mBEEF run on Heusler-type trimanganese silicide finished: DOS within ~0.4 eV of EF = 0.635 states/eV per atom, spin polarisation near the Fermi level = -46.05 %, largest on-site spin moment = 1.612 μ_B [experiment: ordered moment = 1.7 μB (DO3, for Mn, B site, neutron diffraction)]
HSE run on intermetallic NiPt(11-20) in P3m1, no. 156, 4.0 Å film finished: calculated Eg = 0.00 eV [experiment: bulk Pt0.5Ni0.5 (alloy, disordered fcc, Fm-3m): band gap = 0 eV (a metal, no gap)]